r²SCAN+rVV10 predicts that Y3AsSe3 (#71) has a ρ of 4.98 g cm⁻³, an energy above the convex hull of competing phases of 54 meV per atom, a cohesive energy (E_coh) of 5.49 eV atom⁻¹ and a N(E_F) of 0.11 per eV per atom.
r²SCAN predicts that alpha-aluminium trifluoride has a position of the hole polaron level relative to the valence band edge of 4.07 eV and an energy gain upon hole self-trapping of 1.62 eV.
r²SCAN predicts that the (100) face of Mg3ZnN (#221) has an energy of chlorine adsorption with the regularized-restored SCAN (r²SCAN) functional of -2.40 eV.
HSE06, with the vacuum from r²SCAN+rVV10 gives the (0001) face of NaNbMo2S6 (#147) (against: TiO2) a HSE06 depth of the valence band maximum below the vacuum level of 5.87 eV and a depth of the HSE06 conduction band minimum below the vacuum level of 4.84 eV.
HSE predicts that HfTiO4 (C2/m) has a calculated band gap of 4.4 eV. As measured, HfTiO4 (orthorhombic, Pbcn) has an optical gap of 3.42 eV (film, annealed, indirect allowed transition, XPS Hf:Ti 0.38:0.62, optical absorption).
r²SCAN gives Na2Ra2BaHgAs2S2 (#164) a V/N of 33 Å^3/atom.
r²SCAN predicts that PdHg2 (#123) has a shear modulus of 24 GPa and a Young's modulus (Y) of 65 GPa.
a search for other structures (r²SCAN, from learned potentials' guesses) gives SrB2C2 (#140) an energy of the lowest-lying other polymorph found by crystal structure prediction with respect to the given structure of 12 meV per atom.
r²SCAN gives Na2Nb3O6 (#193) a bulk elastic modulus of 129 GPa.
r²SCAN+rVV10 gives TaVO4 (#113) a ρ of 7.48 g cm⁻³, an energy above the convex hull of competing phases of -41 meV per atom and a cohesive energy (E_coh) of 7.11 eV atom⁻¹.
a learned potential, on a structure that the potential relaxed and DFT didn't predicts that La2Tl (#140) has a V_MLIP (MLIP-relaxed geometry, not DFT-relaxed) of 34.15 Å^3/atom, a MLFF formation energy E_form of the MLFF-optimised structure without DFT re-optimisation of -0.336 eV atom⁻¹ and an energy relative to competing phases from a machine-learning potential, on a geometry optimized with the potential but not with DFT of 77 meV per atom.
r²SCAN gives the (011) face of Bi12RhTa2ReO28 (#1) (remark: may be polar) a surface energy γ of 0.6 J/m2.
r²SCAN gives Zr6In2N (Fm-3m) (remark: the magnetic order is undecided) a total magnetic moment per atom of 0.1 μB per atom.
r²SCAN+rVV10 predicts that the Cu interstitial in Li2PbHgTe4 (#121) (remark: with one Li atom pushed out of its site) has a relaxation volume Ω_rel of an interstitial copper atom of 5.7 Å³.
r²SCAN+rVV10 gives LiGdHg22Cd8S32 (#1) a calculated band gap of 0.5 eV.
HSE gives Li2TiN2 (#73) a calculated direct band gap of 2.81 eV.